Q: What does HSE06 give for the Sb(Zn) defect in ordered Mg0.5Zn0.5Se in P-4m2 (ordered alloy, chemical potentials referenced to the elemental phases) (remark: not checked against measurements)?
A: The defect formation energy ΔHD,q (q = -1, EF = EV) is 5.86 eV.

Task: estimate the r2SCAN result for an In atom (bonded to 6 O at 2.01 to 2.56 Å) in a-InGaO (In:Ga = 1:1) (defect-free, melt-quenched sample 7) (remark: such values missed their lab check, which had only other elements; a learned potential made the glass).
Answer: ¹¹⁵In nuclear quadrupole coupling constant (C_Q) -500 MHz and EFG asymmetry parameter η 0.11

Task: estimate the result of a mean-field microkinetic model on optB88-vdW//rev-vdW-DF2 (worse than guessing on published processes) for thermal ALD of MoSi2 on Mo/Si-terminated tetragonal MoSi2(110) from MoCl5, then SiH4 (doses: 10 Pa for 2 s then 100 Pa for 10 s, with 5 s purges) (remark: this model missed its lab check; some by-products' volatility is assumed; no growth of MoSi2; that may be false, as this functional puts deposition too far uphill; the amount may depend on the film's assumed reach).
Answer: net per-cycle Mo growth at 100 °C 0.00 atoms/nm², net per-cycle Si growth at 100 °C 0.00 atoms/nm², net per-cycle Mo growth at 200 °C 0.011 atoms/nm² and net per-cycle Si growth at 200 °C 0.022 atoms/nm²

Q: What does r²SCAN+rVV10//rev-vdW-DF2 give for adsorbed HCOOH on chd-precovered (1.3 nm⁻²) Ru(0001) (1.59 nm² cell, chd: 1,3-cyclohexadiene) (remark: the same calculation in rev-vdW-DF2 missed its lab check on clean surfaces; the search may have missed a lower arrangement of the layer)?
A: The Ead (negative = bound) is -0.95 eV.